r²SCAN+rVV10 with HSE06 band edges predicts that the Zn(0001)–Mg-ended KMgF3(001) interface has a Schottky barrier Φn of 4.65 eV. r²SCAN+rVV10 with HSE06 band edges gives an YRh2(100)/HfO2(010) [Pbca] stack (remark: this method failed a lab check: a barrier's change between two metals on one substrate) a Schottky barrier Φn of 2.10 eV and a Schottky barrier Φp of 3.91 eV. r²SCAN+rVV10 with HSE06 band edges gives the Pb(111)–HfGeO4(001) interface a Schottky barrier Φn of 1.33 eV. r²SCAN with hybrid band edges predicts that amorphous Zr0.9Mg0.1O1.9 in contact with 4H-SiC (remark: a learned potential made the glass; this method failed a lab check: barrier for electrons) has a conduction band offset (CBO, Zr0.9Mg0.1O1.9 minus 4H-SiC) of 0.352 eV. r²SCAN with HSE06 band edges gives the CoSb/3C-SiC(100) interface (remark: this method failed its lab check) a Schottky barrier Φn of 0.50 eV and a Schottky barrier Φp of 1.72 eV. r²SCAN+rVV10 with HSE06 band edges predicts that a Cr(100)/CaCrO4(101) stack (remark: this method failed a lab check: a barrier's change between two metals on one substrate) has a Schottky barrier Φn of 0.88 eV and a Schottky barrier Φp of 2.68 eV. r²SCAN+rVV10 with HSE06 band edges predicts that a NdZn(100)/MgAl2O4(100) stack (remark: this method failed a lab check: a barrier's change between two metals on one substrate; 4f levels left out) has a Schottky barrier Φn of 2.43 eV and a Schottky barrier Φp of 4.84 eV. r²SCAN with HSE06 band edges gives Li on InAlAs2(110) (remark: this method failed a lab check: a barrier's change between two contacts on one III–V crystal; this method failed a lab check: a barrier's change between two nitrides or other such compounds on Si or Ge) a Schottky barrier Φn of -0.16 eV and a Schottky barrier Φp of 1.52 eV. r²SCAN with HSE06 band edges gives the PdSi/AlP(001) interface (remark: this method failed a lab check: a barrier's change between two contacts on one III–V crystal; this method failed a lab check: a barrier's change between two nitrides or other such compounds on Si or Ge) a Schottky barrier Φn of 0.77 eV and a Schottky barrier Φp of 1.49 eV. r²SCAN+rVV10 with HSE06 band edges predicts that a NiGe(101)/InS(100) stack (remark: this method failed a lab check: a barrier's change between two metals on one substrate) has a Schottky barrier Φn of 0.39 eV and a Schottky barrier Φp of 1.49 eV. r²SCAN+rVV10 with HSE06 band edges predicts that Re(0001)/1L-GaS (remark: this method failed a lab check: a barrier's change between two contacts, against spectra) has a Schottky barrier Φn of 0.755 eV and a Schottky barrier Φp of 2.52 eV. r²SCAN with HSE06 band edges predicts that the ScPd3/GaP(100) interface (remark: this method failed its lab check) has a Schottky barrier Φn of 0.99 eV and a Schottky barrier Φp of 1.24 eV. r²SCAN with HSE06 band edges predicts that the Sc/InAlP2(110) interface (remark: this method failed a lab check: a barrier's change between two contacts on one III–V crystal; this method failed a lab check: a barrier's change between two nitrides or other such compounds on Si or Ge) has a Schottky barrier Φn of 0.82 eV and a Schottky barrier Φp of 1.41 eV. r²SCAN+rVV10 with HSE06 band edges gives the Re(0001)–baddeleyite-structured HfO2(−111) interface a Schottky barrier Φn of 1.98 eV. r²SCAN with HSE06 band edges predicts that the V/3C-SiC(110) interface (remark: this method failed its lab check) has a Schottky barrier Φn of 0.31 eV and a Schottky barrier Φp of 1.91 eV. r²SCAN+rVV10 with HSE06 band edges gives a Cu3Sn(001)/Sr2PdO3(001) stack (remark: this method failed a lab check: a barrier's change between two metals on one substrate) a Schottky barrier Φn of 0.63 eV and a Schottky barrier Φp of 1.40 eV. r²SCAN+rVV10 with HSE06 band edges gives the V(110)–baddeleyite-structured ZrO2(−111) interface a Schottky barrier Φn of 1.31 eV. r²SCAN with hybrid band edges gives amorphous Ca0.7Si0.3O1.3 in contact with GaN (remark: a learned potential made the glass; this method failed a lab check: barrier for electrons) a conduction band offset (CBO, Ca0.7Si0.3O1.3 minus GaN) of 2.311 eV. r²SCAN with HSE06 band edges predicts that the HfNi2Si2/diamond(110) interface (remark: this method failed its lab check) has a Schottky barrier Φn of 4.34 eV and a Schottky barrier Φp of 0.96 eV. r²SCAN+rVV10 with HSE06 band edges gives a PdAs2(111)/hexagonal BN(0001) stack (remark: this method failed a lab check: a barrier's change between two metals on one substrate) a Schottky barrier Φn of 2.29 eV and a Schottky barrier Φp of 3.23 eV. r²SCAN with HSE06 band edges gives the LaSi2/BP(110) interface (remark: this method failed a lab check: a barrier's change between two contacts on one III–V crystal; this method failed a lab check: a barrier's change between two nitrides or other such compounds on Si or Ge) a Schottky barrier Φn of 1.46 eV and a Schottky barrier Φp of 0.49 eV. r²SCAN with HSE06 band edges predicts that the ZrN/O-terminated diamond(111) interface (remark: this method failed its lab check) has a Schottky barrier Φn of 3.69 eV and a Schottky barrier Φp of 1.60 eV. r²SCAN+rVV10 with HSE06 band edges predicts that the Al3Sc(111)–AlF3(10−10) interface has a Schottky barrier Φn of 3.14 eV. r²SCAN with HSE06 band edges gives Be on BeTe(001) (remark: this method failed a lab check: a barrier's change between two contacts on one III–V crystal; this method failed a lab check: a barrier's change between two nitrides or other such compounds on Si or Ge) a Schottky barrier Φn of 1.49 eV and a Schottky barrier Φp of 0.92 eV. r²SCAN with HSE06 band edges predicts that V3Ge on AlGaN2(000-1) (remark: this method failed its lab check) has a Schottky barrier Φn of 1.72 eV and a Schottky barrier Φp of 2.47 eV. r²SCAN+rVV10 with HSE06 band edges gives the V(110)–Ta2O5(110) interface a Schottky barrier Φn of 0.71 eV. r²SCAN with HSE06 band edges gives the YRh5/Si(111) interface (remark: this method failed its lab check) a Schottky barrier Φn of 0.53 eV and a Schottky barrier Φp of 0.59 eV. r²SCAN with HSE06 band edges predicts that the Zr2Co/3C-SiC(110) interface (remark: this method failed its lab check) has a Schottky barrier Φn of 0.48 eV and a Schottky barrier Φp of 1.74 eV. r²SCAN+rVV10 with HSE06 band edges predicts that I41/amd WB(001) on P63/mmc MoS2(0001) (remark: this method failed a lab check: a barrier's change between two metals on one substrate) has a Schottky barrier Φn of 0.37 eV and a Schottky barrier Φp of 1.07 eV. r²SCAN with HSE06 band edges gives the ScSn2/InGaAs2(110) interface (remark: this method failed its lab check) a Schottky barrier Φn of -0.31 eV and a Schottky barrier Φp of 0.83 eV. r²SCAN+rVV10 with HSE06 band edges predicts that P4/mmm NbRu(101) on Fm-3m CeO2(110) (remark: this method failed a lab check: a barrier's change between two metals on one substrate) has a Schottky barrier Φn of 0.69 eV and a Schottky barrier Φp of 2.79 eV. r²SCAN+rVV10 with HSE06 band edges predicts that the Ag(111)–LaAlO3(11−20) interface has a Schottky barrier Φn of 1.59 eV.